Simulation summary

According to LAK, Fe3PtCo2 (space group P4/mmm, tetragonal) has a net magnetic moment of 2.22 μB/atom.

At the PBEsol level, SrMg2Bi2 (space group P-3m1) shows a shear modulus (Hill average) of 23.55 GPa, a Young's modulus (Hill average) of 58.14 GPa, an elastic constant C11 of 70.01 GPa, an elastic constant C12 of 23.32 GPa and an elastic constant C13 of 20.47 GPa.